First-principles data

## Rh(110) with one Rh atom 5.2 Å below the surface replaced by N, N shifts off the site during geometry optimization
BEEF-vdW on rescaled rev-vdW-DF2 geometries results
remark: the same calculation in rev-vdW-DF2 missed its lab check on pure metals
substitutional incorporation energy (N source: gaseous NH3 minus 3/2 H2, Rh sink: crystalline Rh): 3.42 eV

## Zn in place of one Ru atom 4.6 Å below the Ru(10-10) surface
RPBE on rescaled rev-vdW-DF2 geometries results
remark: the same calculation in rev-vdW-DF2 missed its lab check on pure metals
substitution energy E_sub (Zn on the Ru site, elemental solid reference states): 0.47 eV

## O substituting for one Si atom in the top layer of Si/Ti-terminated Ti5Si3(0001)
r2SCAN+rVV10 on rescaled rev-vdW-DF2 geometries results
remark: the same calculation in rev-vdW-DF2 missed its lab check on pure metals; the slab may have a lower magnetic state; metastable, as the impurity lies lower away from the site
formation energy of substitutional O on the Si site relative to H2O(g) − H2(g) and Si(s): -1.23 eV
seg. energy (ref. like site at depth 5.1 Å, negative favors this site): -2.64 eV

## Ti substituted at the Ta position in non-crystalline Ta36Si14N50, mean of the per-site values
PBEsol on r2SCAN geometries results
remark: not checked against measurements; a learned potential made the glass; only 1 site gave a value
substitutional energy with respect to bulk titanium and bulk tantalum: -1.16 eV

## F substituted for one Mo atom 4.6 Å beneath the Mo/Si-terminated tetragonal MoSi2(110) surface, F shifts off the site during geometry optimization
RPBE on rescaled rev-vdW-DF2 geometries results
remark: the same calculation in rev-vdW-DF2 missed its lab check on pure metals
E_sub (F from HF(g) − ½H2(g), Mo to Mo(s)): 4.78 eV

## Cu(100) with one Cu atom 3.6 Å below the surface replaced by Mg
RPBE on rescaled rev-vdW-DF2 geometries results
remark: the same calculation in rev-vdW-DF2 missed its lab check on pure metals
substitution energy E_sub (Mg on the Cu site, elemental solid reference states): -0.14 eV
seg. energy (ref. like site at depth 5.4 Å, negative favors this site): -0.01 eV

## single Hf_Si defect in the first atomic layer of Ni/Si-terminated NiSi(111), crystal axes b, a, c in order of increasing length
rev-vdW-DF2 results
remark: this method missed its lab check on pure metals
substitution energy E_sub (Hf on the Si site, elemental solid reference states): 0.08 eV
seg. energy (ref. like site at depth 4.9 Å, negative favors this site): -0.44 eV

## Rh substituted at the W position in non-crystalline W36Si14N50, mean of the per-site values
PBEsol on r2SCAN geometries results
remark: not checked against measurements; a learned potential made the glass; the glass settled further at some sites
substitutional energy with respect to bulk rhodium and bulk tungsten: -0.02 eV

## Ta(110) with one Ta atom 2.2 Å below the surface replaced by Si
RPBE on rescaled rev-vdW-DF2 geometries results
remark: the same calculation in rev-vdW-DF2 missed its lab check on pure metals
substitution energy E_sub (Si on the Ta site, elemental solid reference states): -0.23 eV
seg. energy (ref. like site at depth 4.6 Å, negative favors this site): 0.25 eV

## Sb in place of one Pd atom 3.9 Å below the Pd(100) surface
rev-vdW-DF2 results
remark: this method missed its lab check on pure metals
substitutional incorporation energy (Sb source: gaseous SbH3 minus 3/2 H2, Pd sink: crystalline Pd): -3.46 eV

## Ni in place of one Co atom in the top plane of the ferromagnetic Co(0001) surface
rev-vdW-DF2 results
remark: this method missed its lab check on pure metals
substitution energy (Ni taken from ferromagnetic solid Ni, Co returned to ferromagnetic solid Co): -0.14 eV
seg. energy (ref. like site at depth 4.0 Å, negative favors this site): -0.09 eV

## substitutional S at the Sc site 2.6 Å below the Al/Sc-terminated Al3Sc(111) surface, S shifts off the site during geometry optimization
BEEF-vdW on rescaled rev-vdW-DF2 geometries results
remark: the same calculation in rev-vdW-DF2 missed its lab check on pure metals
formation energy of substitutional S on the Sc site relative to H2S(g) − H2(g) and Sc(s): 1.80 eV
seg. energy (ref. like site at depth 4.9 Å, negative favors this site): -0.84 eV

## Al in place of one Co atom 4.1 Å below the Al/Co-terminated CoAl(110) surface
RPBE on rescaled rev-vdW-DF2 geometries results
remark: the same calculation in rev-vdW-DF2 missed its lab check on pure metals
Al-for-Co substitutional energy E_subst (reference states: pure solid Al, pure ferromagnetic solid Co): 1.64 eV

## single Ti-for-Mo substitution in the uppermost atomic plane of Mo(110)
BEEF-vdW on rescaled rev-vdW-DF2 geometries results
remark: the same calculation in rev-vdW-DF2 missed its lab check on pure metals
substitution energy E_sub (Ti on the Mo site, elemental solid reference states): -0.95 eV
seg. energy (ref. like site at depth 4.4 Å, negative favors this site): -0.08 eV

## Ti(0001) with one Ti atom 2.2 Å below the surface replaced by Ru
r2SCAN+rVV10 on rescaled rev-vdW-DF2 geometries results
remark: the same calculation in rev-vdW-DF2 missed its lab check on pure metals; magnetic, but relaxed without spin; run without spin, though it may be magnetic; a whole plane shifted sideways, so it may depend on the slab's size
substitution energy E_sub (Ru on the Ti site, elemental solid reference states): -0.59 eV
seg. energy (ref. like site at depth 4.5 Å, negative favors this site): -0.09 eV

## single Hf-for-Ir substitution in the uppermost atomic plane of Ir(100)
rev-vdW-DF2 results
remark: this method missed its lab check on pure metals; the real surface reconstructs, unlike this one
substitution energy E_sub (Hf on the Ir site, elemental solid reference states): -2.80 eV
seg. energy (ref. like site at depth 3.8 Å, negative favors this site): -0.56 eV

## Mo substituting for one Al atom in the top layer of Al/Ni-terminated NiAl(110)
r2SCAN+rVV10 on rescaled rev-vdW-DF2 geometries results
remark: the same calculation in rev-vdW-DF2 missed its lab check on pure metals
substitution energy E_sub (Mo on the Al site, elemental solid reference states): 2.52 eV
seg. energy (ref. like site at depth 4.2 Å, negative favors this site): -0.01 eV

## substitutional Hf on the Rh site 0.8 Å below the Si-terminated (011) surface of MnP-type RhSi, crystal axes b, a, c in order of increasing length
r2SCAN+rVV10 on rescaled rev-vdW-DF2 geometries results
remark: the same calculation in rev-vdW-DF2 missed its lab check on pure metals; metastable, as a structure with a displaced host atom lies lower
substitution energy E_sub (Hf on the Rh site, elemental solid reference states): 1.41 eV
seg. energy (ref. like site at depth 3.3 Å, negative favors this site): 0.19 eV

## single Cl_Si defect in the first atomic layer of Co/Si-terminated CoSi2(110), Cl shifts off the site during geometry optimization
RPBE on rescaled rev-vdW-DF2 geometries results
remark: the same calculation in rev-vdW-DF2 missed its lab check on pure metals; metastable, as the impurity lies lower away from the site
E_sub (Cl from HCl(g) − ½H2(g), Si to Si(s)): 0.63 eV
seg. energy (ref. like site at depth 3.8 Å, negative favors this site): -3.01 eV

## single Ga-for-W substitution in the uppermost atomic plane of W(110)
r2SCAN+rVV10 on rescaled rev-vdW-DF2 geometries results
remark: the same calculation in rev-vdW-DF2 missed its lab check on pure metals
substitutional incorporation energy (Ga source: gaseous GaH3 minus 3/2 H2, W sink: crystalline W): -2.54 eV
seg. energy (ref. like site at depth 4.4 Å, negative favors this site): -1.73 eV

## In substituting for one Co atom at a depth of 4.3 Å in Co/Si-terminated CoSi(100)
r2SCAN+rVV10 on rescaled rev-vdW-DF2 geometries results
remark: the same calculation in rev-vdW-DF2 missed its lab check on pure metals; the slab may have a lower magnetic state; the clean slab may be magnetic
E_f(In_Co) vs. InH3(g) − 3/2 H2(g) and FM solid Co: 2.37 eV

## single Mo-for-Si substitution in the terminating Si plane of Mo3Si(110)
BEEF-vdW on rescaled rev-vdW-DF2 geometries results
remark: the same calculation in rev-vdW-DF2 missed its lab check on pure metals
substitution energy E_sub (Mo on the Si site, elemental solid reference states): 2.61 eV
seg. energy (ref. like site at depth 3.2 Å, negative favors this site): 0.47 eV

## Y substituted at the Ta position in non-crystalline Ta4N5, mean of the per-site values
RPBE on r2SCAN geometries results
remark: not checked against measurements; a learned potential made the glass
substitutional energy with respect to bulk yttrium and bulk tantalum: -0.84 eV

## Al-terminated Al3Ti(110) slab with Hf substituted at one Al site 4.0 Å below the surface
BEEF-vdW on rescaled rev-vdW-DF2 geometries results
remark: the same calculation in rev-vdW-DF2 missed its lab check on pure metals
substitution energy E_sub (Hf on the Al site, elemental solid reference states): 0.53 eV

## W substituted at the Ta position in non-crystalline Ta36Si14N50, mean of the per-site values
RPBE on r2SCAN geometries results
remark: not checked against measurements; a learned potential made the glass; only 1 site gave a value
substitutional energy with respect to bulk tungsten and bulk tantalum: 0.99 eV

## Ga in place of one Ir atom 0.8 Å below the Si-terminated IrSi(011) surface, axes b < a < c, Ga relaxes off the site
r2SCAN+rVV10 on rescaled rev-vdW-DF2 geometries results
remark: the same calculation in rev-vdW-DF2 missed its lab check on pure metals
substitutional incorporation energy (Ga source: gaseous GaH3 minus 3/2 H2, Ir sink: crystalline Ir): -0.89 eV

## Si-terminated ZrSi2(021) with one Zr atom 4.6 Å below the surface replaced by Cl, axes c < a < b, Cl relaxes off the site
rev-vdW-DF2 results
remark: this method missed its lab check on pure metals
E_sub (Cl from HCl(g) − ½H2(g), Zr to Zr(s)): 5.21 eV

## Ru in place of one Cu atom 1.0 Å below the Al-terminated θ-CuAl2(001) surface
rev-vdW-DF2 results
remark: this method missed its lab check on pure metals
substitution energy E_sub (Ru on the Cu site, elemental solid reference states): -1.10 eV
seg. energy (ref. like site at depth 3.5 Å, negative favors this site): -0.14 eV

## Si-terminated NiSi2(111) slab with In substituted at one Si site 3.0 Å below the surface
BEEF-vdW on rescaled rev-vdW-DF2 geometries results
remark: the same calculation in rev-vdW-DF2 missed its lab check on pure metals
substitutional incorporation energy (In source: gaseous InH3 minus 3/2 H2, Si sink: crystalline Si): -1.11 eV
seg. energy (ref. like site at depth 4.6 Å, negative favors this site): -0.07 eV

## Si-terminated TaSi2(10-12) slab with F substituted at one Si site 1.9 Å below the surface, F shifts off the site during geometry optimization
BEEF-vdW on rescaled rev-vdW-DF2 geometries results
remark: the same calculation in rev-vdW-DF2 missed its lab check on pure metals
E_sub (F from HF(g) − ½H2(g), Si to Si(s)): 1.65 eV
seg. energy (ref. like site at depth 4.2 Å, negative favors this site): -1.53 eV

## Si-terminated NbSi2(10-12) with one Nb atom 3.3 Å below the surface replaced by P, P shifts off the site during geometry optimization
BEEF-vdW on rescaled rev-vdW-DF2 geometries results
remark: the same calculation in rev-vdW-DF2 missed its lab check on pure metals; metastable, as a structure with a displaced host atom lies lower
substitutional incorporation energy (P source: gaseous PH3 minus 3/2 H2, Nb sink: crystalline Nb): 3.28 eV

## Ge occupying a single Ru vacancy in CsCl-type RuSi, 0.2 Å below the mixed Ru–Si termination of the (110) surface
r2SCAN+rVV10 on rescaled rev-vdW-DF2 geometries results
remark: the same calculation in rev-vdW-DF2 missed its lab check on pure metals
substitution energy E_sub (Ge on the Ru site, elemental solid reference states): 2.01 eV
seg. energy (ref. like site at depth 4.2 Å, negative favors this site): -2.60 eV